## NiAs-type SnCu, [0001]–[11-20] shear strain: +3%
HSE06 results
lowest optical phonon at the zone centre (negative if imaginary): 93.67 cm⁻¹

## 4H-SiC, [0001]–[1-100] shear strain: +1.5%
HSE06 results
lowest optical phonon at the zone centre (negative if imaginary): 198.6 cm⁻¹

## scheelite-type BaWO4 (I41/a)
r2SCAN results
lowest optical phonon at the zone centre (negative if imaginary): 62.20 cm⁻¹
mean electronic relative permittivity: 3.267
long-wavelength refractive index (mean over directions): 1.808
birefringence (extraordinary less ordinary index): -0.001
expt.: refractive index 1.84 (tetragonal, at 1064 nm)

## rhombohedral Cs4HgP2 (R-3m)
r2SCAN results
lowest optical phonon at the zone centre (negative if imaginary): 31.46 cm⁻¹
mean lattice thermal conductivity at 300 K: 0.661 W/(m K)
lattice thermal conductivity across the c axis at 300 K: 0.678 W/(m K)
lattice thermal conductivity along the c axis at 300 K: 0.627 W/(m K)
mean lattice thermal conductivity at 300 K with a single isotope of each element: 0.661 W/(m K)

## tetragonal Co2NbSi2 (I4/mmm), under biaxial strain of +2.4% in the (100) plane
SevenNet-l3i5 (machine-learned potential) results
lowest optical phonon at the zone centre (negative if imaginary): 154.4 cm⁻¹

## tetragonal RuPt (P4/mmm), [100]–[001] shear strain: +5.4%
MACE-MPA-0 (machine-learned potential) results
lowest optical phonon at the zone centre (negative if imaginary): 113.0 cm⁻¹

## hexagonal CuF3 (P6_322), -3% (10-10) biaxial strain, out-of-plane dimension fixed
PET-MAD-S 1.6 (machine-learned potential) results
lowest optical phonon at the zone centre (negative if imaginary): 175.5 cm⁻¹

## anti-K2NiF4-type Ca4Bi2O
PBEsol results
lowest optical phonon at the zone centre (negative if imaginary): 59.15 cm⁻¹

## cubic Rh2CuSn (Fm-3m), keeping the Rh2CuGe lattice
PBEsol results
lowest optical phonon at the zone centre (negative if imaginary): 220.0 cm⁻¹

## tetragonal Tl2HSBr (P4mm)
r2SCAN results
lowest optical phonon at the zone centre (negative if imaginary): -147.4 cm⁻¹
mean electronic relative permittivity: 5.613
long-wavelength refractive index (mean over directions): 2.369

## orthorhombic BSeCl (Amm2)
r²SCAN+D3(BJ) results
lowest optical phonon at the zone centre (negative if imaginary): 67.17 cm⁻¹

## orthorhombic Si2Ge3C (Imm2)
LDA results
lowest optical phonon at the zone centre (negative if imaginary): 98.27 cm⁻¹